First-principles data

HBr-adsorbed a-InGaZnO4 (0.9 HBr/nm², initially bare surface), 1.16 nm² surface cell by RPBE//r2SCAN+rVV10 (remark: one patch of a glass that a learned potential made) -> shift of the vacuum level from the unmodified surface (against the potential deep in the slab) -0.11 eV